formula	space group	theory	volume [Å³ per atom]
Pt5SiP	P4/mmm	HSE12	14.7
AlV4TiC2	P-6m2	TM	12.1